DFT results

According to HSE06 on r²SCAN geometries, a Zn atom (bonded to 4 O at 1.92 to 2.03 Å) (the higher in coupling of 2 such) in a-InGaZnO (In:Ga:Zn = 5:1:6) (defect-free, melt-quenched sample 6) (remark: such values missed their lab check; a learned potential made the glass) has a nuclear quadrupole coupling constant C_Q of ⁶⁷Zn of 12.8 MHz. According to r²SCAN, a Zn atom (bonded to 4 O at 1.93 to 2.00 Å) in amorphous In-Ga-Zn oxide (In:Ga:Zn = 1:3:6) (defect-free, quenched sample 8) (remark: such values missed their lab check; a learned potential made the glass) has a nuclear quadrupole coupling constant C_Q of ⁶⁷Zn of 12.6 MHz and a η (EFG) of 0.63.